Simulation summary

[r2SCAN meta-GGA] GaMg2SbO6(10-17) (R3) (remark: may be polar): surface energy = 1.61 J/m²
[r2SCAN meta-GGA] TaMgLaCaO6(001) (P21): surface energy = 1.39 J/m²